DFT results

| crystal | symmetry | theory | max. static d_eff (all polarizations parallel) [pm/V] | powder-averaged static SHG coefficient [pm/V] |
|---|---|---|---|---|
| Mg2Sb3(BF4)4F9 | P3 | r²SCAN, static, by perturbation theory | 0.61 | 0.42 |
| La₂Be₃B₆O₁₅ | Cc | r²SCAN, static, by perturbation theory | 3.62 | 1.91 |
| TlNbI₃Br₃ | R3 | r²SCAN, static, by perturbation theory | 173.40 | 126.28 |
| Cs₈Zn₃BeTi₄O₁₆ | C2 | r²SCAN, static, by perturbation theory | 6.11 | 4.43 |